{"compound": "amorphous In-Zn mixed oxide with a molar In-to-Zn ratio of 2:1", "system": "In atom (bonded to 5 O; 3.12 Å from the defect) at interstitial H (charge -1; as H on metal; nearest metals Zn at 1.7 Å, In at 1.9 Å, In at 2.7 Å, In at 3.1 Å and In at 3.2 Å)", "method": "LAK on r2SCAN geometries", "remark": "such values missed their lab check, which had only other elements; a learned potential made the glass; usually not the lowest form at this charge", "quadrupole coupling constant C_Q of ¹¹⁵In [MHz]": 52}
{"compound": "a-InGaZnO4 at a low density of 5.24 g/cm³", "system": "In atom (with a share of the trapped electrons; neighbours O at 2.10, 2.25, 2.26 and 2.30 Å; nearest metal In at 2.74 Å; 1.98 Å from the defect) at an O vacancy with one H 3.9 Å away (charge -1; as H on metal; the missing O was bonded to 2 In and 1 Ga; the metals nearest to the vacant site are In at 1.6 Å, In at 2.0 Å, In at 2.9 Å, In at 3.5 Å and Ga at 3.5 Å)", "method": "HSE06 on r2SCAN geometries", "remark": "such values missed their lab check, which had only other elements; a learned potential made the glass; metals trap two of the electrons, and in HSE06 such forms are almost never as stable as charge +1", "quadrupole coupling constant C_Q of ¹¹⁵In [MHz]": -401, "EFG asymmetry parameter η": 0.33}
{"compound": "amorphous indium gallium zinc oxide with an atomic ratio of In:Ga:Zn = 3:1:1", "system": "In atom (bonded to 6 O; 2.56 Å from the defect) at interstitial H (charge +1; as a hydroxyl; nearest metals Zn at 2.2 Å, In at 2.4 Å, In at 2.6 Å, Ga at 2.6 Å and In at 2.9 Å)", "method": "LAK on r2SCAN geometries", "remark": "such values missed their lab check, which had only other elements; a learned potential made the glass; the sign means little, as η is near 1", "quadrupole coupling constant C_Q of ¹¹⁵In [MHz]": 196}
{"compound": "amorphous indium gallium zinc oxide with an atomic ratio of In:Ga:Zn = 3:2:1", "system": "In atom (bonded to 5 O; 3.85 Å from the defect) at an O vacancy (charge 0; the missing O was bonded to 2 In, 1 Ga and 1 Zn; nearest metals Ga at 1.5 Å, In at 2.1 Å, In at 2.6 Å, Zn at 2.9 Å and Zn at 3.0 Å)", "method": "LAK on r2SCAN geometries", "remark": "such values missed their lab check, which had only other elements; a learned potential made the glass", "quadrupole coupling constant C_Q of ¹¹⁵In [MHz]": 187}